substitutional Ta at the Mo site 2.4 Å below the Si-terminated Mo₃Si(110) surface was studied in rev-vdW-DF2, where its z(Ta) − z(top atoms of clean surface) equals -2.35 Å, its Ta offset from the lattice site equals 0.03 Å, its shortest Ta–Mo distance equals 2.53 Å, its shortest Ta–Si distance equals 2.58 Å, its Bader charge of the tantalum atom equals 0.71 e and its largest shift in a host atom's position equals 0.07 Å. Ta in place of one Ru atom 2.1 Å below the Ru(0001) surface was studied in rev-vdW-DF2, where its z(Ta) − z(top atoms of clean surface) equals -2.00 Å, its Ta offset from the lattice site equals 0.06 Å, its shortest Ta–Ru distance equals 2.61 Å, its Bader charge of the tantalum atom equals 1.29 e and its largest shift in a host atom's position equals 0.08 Å. Within rev-vdW-DF2, a substitutional tantalum impurity on a host site 0.7 Å below the stepped (321) face of molybdenum is found to have a z(Ta) − z(top atoms of clean surface) of -0.64 Å, a Ta offset from the lattice site of 0.11 Å, a shortest Ta–Mo distance of 2.69 Å, a Bader charge of the tantalum atom of 0.44 e and a largest shift in a host atom's position of 0.05 Å. a single substitutional Ta impurity in the surface plane of Al(111) was studied in rev-vdW-DF2, where its z(Ta) − z(top atoms of clean surface) equals -0.24 Å, its Ta offset from the lattice site equals 0.24 Å, its shortest Ta–Al distance equals 2.72 Å, its Bader charge of the tantalum atom equals -0.73 e and its largest shift in a host atom's position equals 0.07 Å. Within rev-vdW-DF2, a single Ta_Al defect in the first atomic layer of CoAl(110) (Al/Co termination) is found to have a z(Ta) − z(top atoms of clean surface) of -0.01 Å, a Ta offset from the lattice site of 0.01 Å, a shortest Ta–Co distance of 2.47 Å, a shortest Ta–Al distance of 2.88 Å, a Bader charge of the tantalum atom of 0.82 e and a largest shift in a host atom's position of 0.09 Å. Within rev-vdW-DF2, substitutional Ta at the Co site 3.8 Å below the Si-terminated CoSi₂(111) surface (Ta moves off-site on relaxation) is found to have a z(Ta) − z(top atoms of clean surface) of -2.93 Å, a Ta offset from the lattice site of 0.85 Å, a shortest Ta–Si distance of 2.47 Å, a Bader charge of the tantalum atom of 0.77 e and a largest shift in a host atom's position of 1.14 Å. tantalum incorporated at one Si lattice site 4.4 Å beneath the Si-terminated (112) surface of MoSi₂ (tetragonal) was studied in rev-vdW-DF2, where its z(Ta) − z(top atoms of clean surface) equals -3.86 Å, its Ta offset from the lattice site equals 0.49 Å, its shortest Ta–Mo distance equals 2.53 Å, its shortest Ta–Si distance equals 2.66 Å, its Bader charge of the tantalum atom equals 0.85 e and its largest shift in a host atom's position equals 0.48 Å.